First-principles data

Task: estimate the hybrid DFT (HSE06) result for an added F atom (bonded to 1 Al at 1.91 Å and 1 Hf at 2.12 Å with an angle of 139°; 0.1 Å into the amorphous Al2O3 from the interface) at an O vacancy with added F (charge +1; 0.1 Å into the amorphous Al2O3 from the interface) in a stack of amorphous HfO2 on amorphous Al2O3 (remark: one small model of the interface; includes a wider rearrangement of the stack; atoms move off their sites).
Answer: intrinsic-atomic-orbital (IAO) charge of F (ground state) -0.49 e

Q: What does hybrid DFT (HSE06) give for an added F atom (bonded to 1 Ge at 1.75 Å; 1.0 Å into the amorphous SiO2 from the interface) at a Ge dangling bond (backed by two Ge and one Si) with added F (charge 0; 0.2 Å into the amorphous SiO2 from the interface) in a stack of SiO$_2$/Si$_{0.25}$Ge$_{0.75}$(001) stack (unstrained substrate) (remark: one small model of the interface; the alloy is an ordered stand-in)?
A: The intrinsic-atomic-orbital (IAO) charge of F (ground state) is -0.53 e.